DFT results

Compound & System & Method & Remark & Result \\
\hline
wurtzite AlN with B on 8.33% of the cation sites & (0001) film at -1% biaxial strain, one quasi-random Al44B4N48 cell & r2SCAN meta-GGA & not checked against measurements & lattice constant a 3.034 angstrom; c lattice parameter 4.940 angstrom \\
low-density a-InGaZnO$_4$ (ρ = 5.24 g/cm³) & Zn atom (with a share of the trapped electrons; neighbours O at 1.89 and 1.95 Å; nearest metal Zn at 2.56 Å; 1.77 Å from the defect) at an O vacancy holding one H (charge -1; as H on metal; the missing O was bonded to 1 In and 2 Zn; nearest metals In at 1.7 Å, Zn at 1.8 Å, Zn at 1.9 Å, Zn at 2.5 Å and Zn at 3.2 Å) & LAK ΔSCF on r2SCAN geometries & not checked against measurements; a learned potential made the glass; metals trap two of the electrons, and in HSE06 such forms are almost never as stable as charge +1; without the cell's charged background, about 0.2 eV higher per unit of positive charge & Zn 2p chemical shift in binding energy, referenced to the average of all Zn sites in the defect-free film 0.11 eV \\